[RPA@r2SCAN] NaCl-type tungsten mononitride (remark: doubtful: it includes the strain energy of another functional's geometry): energy relative to the WC type structure = 371.5 meV/atom